Task: estimate the harmonic transition-state theory on optB88-vdW//rev-vdW-DF2 result for the surface reaction cyclo[CH2CH2CH2CH2CH2CH2]* → cyclo[CH2CH2CH2CH2CH2CH]* + H* over the Al-terminated (100) plane of RuAl (remark: the same calculation in rev-vdW-DF2 missed its lab check on barriers).
Answer: log10 of the forward rate coefficient in s⁻¹ at 200 °C -2.4, log10 of the forward rate coefficient in s⁻¹ at 300 °C 0.1, log10 of the forward rate coefficient in s⁻¹ at 400 °C 1.9, log10(k_rev/s⁻¹) at 300 °C, per site at unit coverages 0.1 and log10 of the reaction probability per incident gas molecule at 300 °C -10.6

Task: estimate the harmonic transition-state theory on r2SCAN+rVV10//rev-vdW-DF2 result for the reaction Ru(chd)* → Ru(cyclo[CH2CHCHCHCHCH])* + H* on Ru/Si-terminated CsCl-type RuSi(110) (chd: 1,3-cyclohexadiene) (remark: the same calculation in rev-vdW-DF2 missed its lab check on barriers; the barrier may be too low, as DFT didn't follow the whole path).
Answer: log10 of the forward rate coefficient in s⁻¹ at 200 °C 9.9, log10 of the forward rate coefficient in s⁻¹ at 300 °C 10.5, log10 of the forward rate coefficient in s⁻¹ at 400 °C 10.9 and log10(k_rev/s⁻¹) at 300 °C, per site at unit coverages 9.6

Task: estimate the harmonic transition-state theory on optB88-vdW//rev-vdW-DF2 result for the elementary step Mo(CH2CHCH2)* + O* → Mo(CH2CCH2)* + OH* on Mo(321) (remark: the same calculation in rev-vdW-DF2 missed its lab check on barriers).
Answer: log10 k_fwd (s⁻¹ per site, unit coverages) at 200 °C -2.4, log10 k_fwd (s⁻¹ per site, unit coverages) at 300 °C 0.3, log10 k_fwd (s⁻¹ per site, unit coverages) at 400 °C 2.2 and log10(k_rev/s⁻¹) at 300 °C, per site at unit coverages 5.2

Q: What does harmonic transition-state theory on rev-vdW-DF2 give for Si2Cl6(ads) → 2 SiCl3(ads) on CoSi(100) with Co/Si termination (remark: this method missed its lab check on barriers)?
A: The log10 of the forward rate coefficient in s⁻¹ at 200 °C is 10.8, the log10 of the forward rate coefficient in s⁻¹ at 300 °C is 11.2, the log10 of the forward rate coefficient in s⁻¹ at 400 °C is 11.5, the log10(k_rev/s⁻¹) at 300 °C, per site at unit coverages is 0.1 and the log10 of the reaction probability per incident gas molecule at 300 °C is 0.0.

Task: estimate the harmonic transition-state theory on r2SCAN+rVV10//rev-vdW-DF2 result for dissociation of adsorbed CCCC into 2 adsorbed C2 on Ru(10-15) (remark: the same calculation in rev-vdW-DF2 missed its lab check on barriers).
Answer: log10 of the forward rate coefficient in s⁻¹ at 200 °C 8.4, log10 of the forward rate coefficient in s⁻¹ at 300 °C 9.3, log10 of the forward rate coefficient in s⁻¹ at 400 °C 9.9 and log10(k_rev/s⁻¹) at 300 °C, per site at unit coverages -3.0

Q: What does harmonic transition-state theory on r2SCAN+rVV10//rev-vdW-DF2 give for the surface dissociation step CH2CHCC* + * → CHCHCC* + H* on Al/Ir-terminated IrAl(110) (remark: the same calculation in rev-vdW-DF2 missed its lab check on barriers)?
A: The log10 of the forward rate coefficient in s⁻¹ at 200 °C is 10.4, the log10 of the forward rate coefficient in s⁻¹ at 300 °C is 10.9, the log10 of the forward rate coefficient in s⁻¹ at 400 °C is 11.3 and the log10(k_rev/s⁻¹) at 300 °C, per site at unit coverages is 5.6.

Task: estimate the harmonic transition-state theory on optB88-vdW//rev-vdW-DF2 result for the elementary step CH3N(C)CH2CH2N(CH)CH3* → CH3N(C)CH2CH2NCH3* + CH* on NiAl(110) with mixed Al/Ni termination (remark: the same calculation in rev-vdW-DF2 missed its lab check on barriers).
Answer: log10 of the forward rate coefficient in s⁻¹ at 200 °C 6.3, log10 of the forward rate coefficient in s⁻¹ at 300 °C 7.6, log10 of the forward rate coefficient in s⁻¹ at 400 °C 8.5 and log10(k_rev/s⁻¹) at 300 °C, per site at unit coverages 5.5

Task: estimate the harmonic transition-state theory on RPBE//rev-vdW-DF2 result for the decomposition of surface-bound CH3CH2CH2C to surface-bound CH2CH2CH2C and hydrogen adatom on Ir(211).
Answer: log10 of the forward rate coefficient in s⁻¹ at 200 °C 8.3, log10 of the forward rate coefficient in s⁻¹ at 300 °C 9.0, log10 of the forward rate coefficient in s⁻¹ at 400 °C 9.4 and log10(k_rev/s⁻¹) at 300 °C, per site at unit coverages 5.5